DFT results

crystal  space group  functional  cell volume per atom [Å³/atom]
rhombohedral In₄Ge₅Se₄Br₂  R-3m, rhombohedral  r²SCAN+rVV10  27.7